DFT results

Crystal & Symmetry & System & Method & Remark & Result \\
\hline
W_Hf near the a-HfO2/monolayer WSe2 interface & - & 3.4 Å into the amorphous HfO2 from interface 1, at a site bonded to 6 O & HISS & one site in one model; one charge is only metastable; the same calculation in HSE06 missed its lab check & energy separation from the monolayer WSe2 VBM up to the (0/-1) transition level 2.29 eV; energy separation from the monolayer WSe2 VBM up to the (-1/-2) transition level 3.06 eV \\
Si2N2O & Cmc21 & Al on Si's site next to P on Si's site, charge -1, spin 1/2, about C1 symmetry, nucleus: Si with 1 O at 1.62 Å and 3 N at 1.71 to 1.73 Å, 2.98 Å from the atom with the most spin & r2SCAN on HSE06 geometries & this charge is never the stable one; the isotropic part lacks core polarization & Fermi-contact hyperfine coupling a for silicon-29 -18.1 MHz; ²⁹Si dipolar hyperfine coupling T (A∥ = a_iso + 2T) -1.34 MHz \\
cubic GaAs & - & gallium vacancy neighboring nitrogen at the arsenic position, in its lowest form at each charge & DD-r2SCAN & - & algebraically smallest eigenvalue of P_ij, the elastic dipole tensor, in the -3 charge state with E_F at the valence-band edge (positive if the crystal expands) -17.1 eV; elastic dipole tensor, middle principal component, q = -3, E_F at VBM, positive if the defect expands the lattice -17.1 eV; largest elastic dipole eigenvalue at charge -3, Fermi energy at the valence-band maximum (positive if the lattice expands) -9.3 eV \\
interfacial Ti in the Cu(111)/Ta-TaN(0001) coincidence interface (Ta-terminated TaN, WC structure type) & - & most stable interstitial site that displaces no host atom, one solute atom per 0.66 nm², matched at 4:3 surface cells, rotated by 30°, TaN strained by -0.6% and -0.6% & r2SCAN & not checked against measurements; an idealized interface, with no sites tried inside the TaN & dopant or impurity segregation energy, bulk Cu substitutional site as zero (negative if trapped) 1.02 eV \\
H-covered Si(110) (one H on each first-layer Si) after incorporating 4.8 HCl units per nm² of surface & - & recoil ejection of H from the surface, kick along the outward normal to the H atom, which has 1 H-Si bond to the surface and lies 0.81 Å below the highest atom, 1.25 nm² cell at 0 K & RPBE on r2SCAN geometries & the same calculation in r2SCAN missed its lab check on differences between elements' cohesive energies & unrelaxed removal energy of neutral H (all atoms fixed) 3.64 eV \\
orthorhombic (Pca2_1) HfO2(001) ferroelectric capacitor with Ir(110) electrodes at zero bias & - & 8 cation planes thick, fcc Ir strained to fit the film, abrupt single-domain model, polarization counted from cubic fluorite, polarized from bottom to top, with one O moved from the film's outermost layer into the electrode at the top interface, one per 79 Å², neutral cell, planes counted from the interface that the polarization points away from & r2SCAN+rVV10 & not checked against measurements; an electrode reconstructed; the defect may be spread over several sites & local density of states at the Fermi energy in cation plane 1 0.052 per eV per cation; local density of states at the Fermi energy in cation plane 2 0.0045 per eV per cation; local density of states at the Fermi energy in cation plane 3 0.00022 per eV per cation; local density of states at the Fermi energy in cation plane 4 1.7e-05 per eV per cation; local density of states at the Fermi energy in cation plane 5 3e-05 per eV per cation; local density of states at the Fermi energy in cation plane 6 0.00037 per eV per cation \\
step Al(CH3)2Cl* → Al(CH3)2* + Cl* on Cl-precovered RhAl(110) (Al/Rh termination, 5.9 Cl nm⁻²) & - & 1.01 nm² cell & rev-vdW-DF2 & this method missed its lab check on clean surfaces' barriers; the layer rearranges into a higher form than its reference, and a lower one may exist; an adsorbed state may be short-lived; only an estimate, as no saddle converged & activation barrier relative to the adsorbed reactant 0.75 eV \\
the aqueous cleavage of the Si-Si bond of SiH(SiH3)(OH)-SiH3 (a cluster model of silicon) by F⁻ with NH4⁺ & - & 3 further explicit waters, etchant at 1 mol/L, its parts already together, associative path & ωB97M-V/C-PCM//B3LYP-D4 & this method missed its lab check & G_rel of the product complex (25 °C, reference: infinitely separated reactants) -73.7 kJ mol⁻¹ \\